Within r2SCAN+rVV10, Ga2AuLa in #63 is found to have an energy of formation of -0.8 eV/atom. Within r2SCAN, RhCsF7 in #146 is found to have an energy of formation of -1.8 eV/atom. Sn3Ru4Mg in #146 was studied in r2SCAN, where its energy of formation equals 0.0 eV/atom. Within r2SCAN, AuVTi2 in #225 is found to have an energy of formation of -0.2 eV/atom. thallium(I) metaborate in #155 was studied in r2SCAN, where its energy of formation equals -1.9 eV/atom. Measurements on LiOH(H2O) (C2/m) find a formation enthalpy of -188.77 kcal/mol (single crystal, 298 K). Within r2SCAN+rVV10, LiOH·H2O in P1 is found to have an energy of formation of -1.3 eV/atom. Within r2SCAN, CoNbO4 in C2/m is found to have an energy of formation of -2.2 eV/atom. RhLi2P in #194 was studied in r2SCAN, where its energy of formation equals -0.7 eV/atom.